formula & system & theory & remark & minimum He ion energy needed to transfer the threshold recoil energy [eV] & minimum Ne ion energy needed to transfer the threshold recoil energy [eV] & minimum Ar ion energy needed to transfer the threshold recoil energy [eV] & minimum Kr ion energy needed to transfer the threshold recoil energy [eV] & minimum Xe ion energy needed to transfer the threshold recoil energy [eV] & knock-on threshold (incident electron energy) [keV] \\
\hline
initially bare cubic TaN(100), then modified (added O: 5.2 per nm²) & recoil ejection of O from the surface, kick along the outward normal to the O atom, which has 2 O-Ta bonds to the surface and is outermost, 0.77 nm² cell at 0 K & r2SCAN molecular dynamics & not checked against measurements; r2SCAN probably overstates the slab's magnetism; from the kinematics of one elastic head-on hit from behind, so not a sputtering threshold & 13.5 & 8.74 & 10.6 & 16.0 & 22.3 & 59.4 \\
bare amorphous Al2O3 & recoil ejection of O from the surface, kick along the outward normal to the O atom, which has 3 O-Al bonds to the surface and lies 0.71 Å below the highest atom, 1.11 nm² cell at 0 K & r2SCAN molecular dynamics & not checked against measurements; a learned potential made the glass; from the kinematics of one elastic head-on hit from behind, so not a sputtering threshold & 18.5 & 12.0 & 14.5 & 22.0 & 30.6 & 80.2 \\
monoclinic HfO$_2$(001) fluorinated with 7.6 bridging F/nm² & recoil ejection of Hf from the surface, kick 50° from the outward normal at a random open azimuth to the Hf atom, which has 4 Hf-O and 2 Hf-F bonds to the surface and lies 1.13 Å below the highest atom, 1.06 nm² cell at 0 K & r2SCAN molecular dynamics & not checked against measurements; may be off, as the trajectory didn't conserve energy well; it probably has to squeeze past another atom; a weaker kick sends it skimming sideways, and might free it in the end; from the kinematics of one elastic head-on hit from behind, so not a sputtering threshold & 403 & 94.8 & 57.9 & 39.8 & 35.4 & 1260 \\
H-passivated Si(110) (initially one H per top-layer Si) with HCl added at a coverage of 4.8 nm⁻² & recoil ejection of H from the surface, T = 0 K, cell area A = 1.25 nm², outward recoil ⊥ surface, H bound to 1 surface Si, height −0.81 Å relative to the topmost atom & r2SCAN molecular dynamics & this method missed its lab check on differences between elements' cohesive energies; from the kinematics of one elastic head-on hit from behind, so not a sputtering threshold & 6.51 & 23.1 & 43.6 & 89.1 & 138 & 1.92 \\